PBE gives TiRe (B2) for Re richness = 0.26 a mean surface energy of 1.67 J/m² and a mean surface stress of 0.0619 N/m.